Calculations on gallium impurity atoms dissolved in Si2 W1 (I4/mmm, tetragonal) (Δμ<sub>i</sub> ≤ 0 and vacancy E<sub>f</sub> ≥ 0 as the only bounds on the rich limits, no limits from other compounds) with r²SCAN (remark: not checked against measurements; may not be converged with the cell's size; a lower, disordered structure isn't counted; this route is in doubt) yield an equilibrium activation energy for diffusion by the interstitial mechanism, relative to its most stable site (W-rich limit) of 6.92 eV and an equilibrium activation energy for diffusion by the interstitial mechanism, relative to its most stable site (Si-rich limit) of 6.46 eV.
With HSE06 at r2SCAN's lattice, we obtain for C on Si's site next to O on C's site in 3C-SiC (F-43m) (3C polytype, charge +1, C3v symmetry) an average distance between the defect C atom and 3 neighboring C atoms of 1.565 Å and an average distance between the defect O atom and 3 neighboring Si atoms of 1.837 Å.
With RPBE//rev-vdW-DF2, we obtain for Ir(cod)Cp adsorbed on Ir(211) (cod: 1,5-cyclooctadiene) (remark: the same calculation in rev-vdW-DF2 missed its lab check on binding energies; an adsorbate's ring lies on the surface, and has nearly left its metal) a free energy of adsorption with harmonic vibrational contributions at 200 °C and 10 Pa of 0.21 eV, a free energy of adsorption with harmonic vibrational contributions at 300 °C and 10 Pa of 0.52 eV and a free energy of adsorption with harmonic vibrational contributions at 400 °C and 10 Pa of 0.83 eV.
Calculations on the reactant complex of the gas-phase oxidative addition Rh(C2H4)Cp + HBr → RhH(C2H4)CpBr (singlet) with ωB97M-V//ωB97X-D3(BJ) (remark: not checked against measurements) yield a ΔH_298 with respect to the isolated reactants of -56.3 kJ mol⁻¹.
With LDA, we obtain for polar orthorhombic (Pca21) ZrO2 with uncompensated vacancies on 3.12% of the O sites (clamped to the polar phase's (111) plane at 0% biaxial strain, in its own lowest orientation, Zr32O62 cell) (remark: not checked against measurements) a minimum pseudocubic lattice parameter of 5.012 Å, an intermediate pseudocubic lattice parameter of 5.013 Å and a longest pseudocubic lattice parameter of 5.210 Å.
Calculations on the zinc-blende phase of Al<sub>0.75</sub>Sc<sub>0.25</sub>N in which hafnium substitutes for 2.08% of the cations and carbon for 2.08% of the anions (stress-free, Al<sub>35</sub>Sc<sub>12</sub>HfCN<sub>47</sub> SQS supercell, one configuration) with r²SCAN (remark: not checked against measurements) yield a ΔE relative to wurtzite of 105.0 meV per formula unit.
Calculations on the band of the twist of CH2 bonded to C and three Mo (mixed with the antisymmetric deformation of CH3 bonded to C; rock of CH3 bonded to C; one mode per cell) at the reacting site after the step ZnEt2 → ZnEt* + Et* on bare (110)-oriented Mo (slab model with a cell area of 1.1 nm²) with r2SCAN+rVV10 (remark: such values missed their lab check in r2SCAN+rVV10; the product may have lower forms) yield a harmonic vibrational frequency of 1167 cm-1 and an ω<sub>harm</sub> (D in place of H) of 896 cm-1.
Calculations on a B<sub>i</sub> center in C1 Mo2 (Pbcn, orthorhombic) (lowest-energy site, B coordinated by 6 Mo and 2 C, referenced to α-rhombohedral B) with r2SCAN+rVV10 on rescaled r2SCAN geometries (remark: not checked against measurements) yield a solution energy E<sub>sol</sub> excluding zero-point energy of 0.70 eV.
With LC-ωPBE-D3(BJ)/SMD//B3LYP-D4, we obtain for silicon-germanium bond oxidation by an aqueous etchant of H<sub>2</sub>O<sub>2</sub> plus HCl in the SiH<sub>2</sub>(OH)-GeH<sub>3</sub> cluster used to model SiGe (3 additional explicit water molecules, 1 M preassociated etchant, stepwise oxidation) (remark: this method missed its lab check; ωB97M-V's barriers for Ge and SiGe are far above those from measured etch rates) an effective activation Gibbs energy at 25 °C (maximum rise above the lowest preceding minimum, reactants included) of 104.4 kJ mol⁻¹ and a log10 of the pseudo-first-order Eyring rate constant per bond in s⁻¹ at 25 °C and 1 mol/L preassociated etchant of -5.5.
With rev-vdW-DF2, we obtain for one niobium atom incorporated on the silicon sublattice in the outermost plane of the silicon-terminated (10-12) face of NbSi<sub>2</sub> a Δz of Nb from the topmost clean-surface atoms (positive outward) of 0.30 Å, a Δr(Nb) relative to the lattice site of 0.79 Å, a shortest Nb–Si distance of 2.52 Å, a Nb–Nb separation to the closest niobium atom of 2.60 Å, an AIM atomic charge q_Nb of 0.33 e and a largest host-lattice atomic displacement u<sub>max</sub> of 0.19 Å.
Calculations on a Zn atom (neighbours O at 1.87, 1.98, 1.99 and 2.22 Å; nearest metal Zn at 2.72 Å; 3.55 Å from the defect) at interstitial H (charge +1; as a hydroxyl; nearest metals Zn at 2.4 Å, Zn at 2.5 Å, Zn at 2.6 Å, Zn at 3.2 Å and Zn at 3.2 Å) in amorphous Ga-Zn oxide (Ga:Zn = 1:2) with LAK ΔSCF on r2SCAN geometries (remark: not checked against measurements; a learned potential made the glass; without the cell's charged background, about 0.2 eV higher per unit of positive charge) yield a Zn 2p binding energy relative to the average for zinc in the defect-free film of 0.61 eV.
Calculations on a (111)-oriented CaTiO<sub>3</sub>/CaZrO<sub>3</sub> perovskite superlattice (period of 3 + 1 cation planes, relaxed to zero stress, P21/c, pseudocubic frame with a ≤ b ≤ c, mechanically clamped single-domain response at 0 K) with LDA (remark: the same calculation in r2SCAN+rVV10 missed its lab check; r2SCAN+rVV10 overestimates undoped CaTiO3's permittivity) yield a smallest principal static dielectric constant ε<sub>s</sub>,min of 87.4, an intermediate principal static dielectric constant of 100 and a maximum principal static relative permittivity of 100.
Calculations on the surface reaction SiH<sub>4</sub>_ad → SiH<sub>3</sub>_ad + H_ad on Si-terminated Mo<sub>3</sub>Si(110) in the presence of 6.7 coadsorbed I per nm² (periodic surface cell of 1.35 square nanometres) with harmonic transition-state theory on rev-vdW-DF2 (remark: this method missed its lab check on clean surfaces' barriers; an adsorbed state may be short-lived; the layer rearranges into a higher form than its reference, and a lower one may exist) yield a log10(k<sub>f</sub>/s⁻¹) at 200 °C of 2.2, a log10(k<sub>f</sub>/s⁻¹) at 300 °C of 3.6 and a log10(k<sub>f</sub>/s⁻¹) at 400 °C of 4.6.
Calculations on a H<sub>i</sub> center in 2H-MoTe<sub>2</sub> (P6<sub>3</sub>/mmc, hexagonal) with DD-RSH-CAM (remark: this method missed its lab check) yield a highest stable charge state of 1 e and a lowest charge state that is stable of 0.00 e.
Calculations on an Al<sub>Si</sub> center in O4 Si1 Zr1 (I4<sub>1</sub>/amd, tetragonal) (charge 0, spin 1/2, about Cs symmetry, nucleus: Zr with 8 O at 2.10 to 2.36 Å, 2.36 Å from the atom with the most spin) with HSE06 (remark: a lower, rearranged state exists; the isotropic part is numerically unsure by about 3 MHz; the isotropic part lacks core polarization) yield a ⁹¹Zr principal hyperfine coupling constant of smallest magnitude of 5.67 MHz, a ⁹¹Zr hyperfine interaction tensor eigenvalue of second-largest magnitude of 5.92 MHz and a ⁹¹Zr principal hyperfine coupling constant of largest magnitude of 6.83 MHz.
Calculations on a Zn atom (bonded to 4 O; 3.34 Å from the defect) at an O vacancy holding one H (charge +1; as H on metal; the missing O was bonded to 1 Ga and 3 Zn; nearest metals Zn at 1.7 Å, Zn at 2.1 Å, Zn at 2.2 Å, Ga at 3.0 Å and Zn at 3.4 Å) in amorphous Ga-Zn mixed oxide with a molar Ga-to-Zn ratio of 1:5 with LAK on r2SCAN geometries (remark: such values missed their lab check; a learned potential made the glass; the sign means little, as η is near 1) yield a ⁶⁷Zn NQCC (C_Q) of 21.1 MHz.
Calculations on a single S adatom on Rh(111) with PBEsol (remark: the same calculation in r2SCAN+rVV10 missed its lab check on barriers) yield a lowest hopping diffusion barrier of 0.505 eV.
Calculations on a Pd<sub>Mg</sub> center in Mg1 O1 (Fm-3m, cubic) (defect charge +2, concentration 1e20 cm⁻³, carrier-phonon scattering not included) with HSE06 (partly with r2SCAN force constants) + T-matrix and Boltzmann transport (remark: the same calculation in r2SCAN missed its lab check on dopants that give free carriers; the defect's scattering is probably a little low) yield a phonon thermal conductivity at room temperature with defect-induced force-constant changes but no mass difference of 47.8 W/m-K.
With PBEsol on HSE06 geometries, we obtain for an O vacancy with added H (charge +3; 0.5 Å into the amorphous HfO2 from the interface; nearest its centre are H at 0.0 Å, O at 1.0 Å and Si at 2.4 Å) in a stack of HfO<sub>2</sub>/Si(001) stack (remark: atoms' shifts narrowly missed their lab check; one small model of the interface; includes a wider rearrangement of the stack; atoms move off their sites; the passivant doesn't stay bonded at the defect) an initial-state shift in the 2p binding energy of one silicon atom caused by the defect centered 3.1 Å away of 0.24 eV, an initial-state shift in the 1s binding energy of one oxygen atom caused by the defect centered 3.4 Å away of -0.14 eV, an initial-state shift in the 1s binding energy of one oxygen atom caused by the defect centered 3.5 Å away of 0.83 eV, an initial-state shift in the 2p binding energy of one silicon atom caused by the defect centered 3.5 Å away of 0.14 eV, an initial-state shift in the 2p binding energy of one silicon atom caused by the defect centered 3.6 Å away of 0.38 eV and an initial-state shift in the 2p binding energy of one silicon atom caused by the defect centered 3.8 Å away of 0.19 eV.
With r2SCAN on HSE06 geometries, we obtain for S on O's site next to Zr on Si's site in alpha-quartz SiO2 (P3221) (charge -1, spin 1/2, about C1 symmetry, nucleus: Si with 3 O at 1.63 Å and 1 S at 2.02 Å, 3.37 Å from the atom with the most spin) (remark: the isotropic part lacks core polarization) an A<sub>iso</sub>(²⁹Si) of -0.38 MHz and an anisotropic ²⁹Si hyperfine constant b (A∥ = a + 2b) of -2.53 MHz.
Calculations on a free-standing (101) film of 6 cation layers cut from tetragonal (P42/nmc) ZrO2 (indexed on a 3.6 × 3.6 × 5.2 Å cell, bare, doped with 1 Nb for Zr and 1 N for O per 45 Å² cell, dopants in the second cation layer) with r2SCAN+rVV10 (remark: not checked against measurements) yield an average effective coordination number (ECN) of niobium atoms of 4.3, a mean distance from Nb to its bonded neighbours of 1.949 Å, a mean net atomic charge of Nb from Bader analysis of 2.72 e, a mean cation CN of N of 4, a mean distance from N to its bonded neighbours of 2.170 Å and a mean net atomic charge of N from Bader analysis of -1.54 e.
Calculations on the reaction O-H* + SnMe4 → O-SnMe3* + CH4 (first ligand exchange) on hydroxylated (110) face of rutile SnO<sub>2</sub> with 4.7 terminal OH and 4.7 bridging OH per nm² (1.29 nm² simulation cell) with transition-state theory on HSE06-D3(BJ)//r2SCAN+rVV10 (remark: r2SCAN+rVV10 missed its lab check on barriers; sensitive to the slab's thickness) yield a log₁₀ of the first-order rate constant for reaction from the adsorbed state, in s⁻¹, at 100 °C of -2.7, a log₁₀ of the first-order rate constant for reaction from the adsorbed state, in s⁻¹, at 200 °C of 0.5, a log₁₀ of the first-order rate constant for reaction from the adsorbed state, in s⁻¹, at 300 °C of 2.6 and a log₁₀ of the first-order rate constant for reaction from the adsorbed state, in s⁻¹, at 400 °C of 4.0.
With transition-state theory with Eckart tunneling on PW6B95-D3(BJ)//ωB97X-D3(BJ), we obtain for gas-phase protolytic ligand exchange between SnCl<sub>4</sub> and HN(CH<sub>3</sub>)<sub>2</sub> forming Sn(N(CH<sub>3</sub>)<sub>2</sub>)Cl<sub>3</sub> and HCl (remark: the same calculation in ωB97M-V missed its lab check on rates) a log₁₀ of the second-order rate constant (cm³ molecule⁻¹ s⁻¹) in the infinite-pressure limit at 100 °C of -20.5, a log₁₀ of the second-order rate constant (cm³ molecule⁻¹ s⁻¹) in the infinite-pressure limit at 200 °C of -19.2, a log₁₀ of the second-order rate constant (cm³ molecule⁻¹ s⁻¹) in the infinite-pressure limit at 300 °C of -18.4 and a log₁₀ of the second-order rate constant (cm³ molecule⁻¹ s⁻¹) in the infinite-pressure limit at 400 °C of -17.8.
With r2SCAN on HSE06 geometries, we obtain for a Li<sub>C</sub> center in cubic diamond (C) (charge -1, spin 1, about Cs symmetry, nucleus: C with 4 C at 1.53 to 1.55 Å, 4.48 Å from the atom with the most spin, mean of 2 alike) (remark: in a test radical the isotropic part was over 25% off the all-electron value) an isotropic HFCC for ¹³C of 8.70 MHz and a dipolar part of the ¹³C hyperfine interaction, (A∥ − A<sub>iso</sub>)/2 of 1.46 MHz.